Computed values

1. NbMoCr₂C₂ [No. 6]: r²SCAN ⟨dNN⟩ (Nb site, 3-fold coordination) 2.145 Å